Simulation summary

crystal, symmetry, case, theory, remark, result, measured
CaO2, "I4/mmm, #139", -, OFR2, -, volume 11.9 Å³ per atom, -
HfZrNi4Si4, "Cmme, #67", (2+2) SL, DFT-r2SCAN, -, mean distance from Zr to its 16 nearest neighbours 2.969 Å, -
rock-salt ScN, -, -, RPA@r2SCAN, -, formation energy -2.10 eV per atom, "formation enthalpy -68 kcal/mol, or -1.47 eV/atom (298 K)"
MoNi3Pd4, P-4m2, -, BLYP, doubtful: it includes the strain energy of another functional's geometry, formation energy 0.09 eV per atom, -
LaScPd2In2, "P-3m1, #164", -, DFT-r2SCAN, -, formation energy -0.80 eV per atom, -
Cu2AlGaO4, "P2/m, #10", (1+1) SL, DFT-HSE06, -, electron effective mass 0.55 electron masses, -
LiHg2InS4, "I-4, #82", -, DFT (LDA), -, calculated band gap 0.78 eV, -
V2Ru4ZnSi, "P4/mmm, #123", (1+1) SL, DFT-r2SCAN, -, formation energy -0.55 eV per atom, -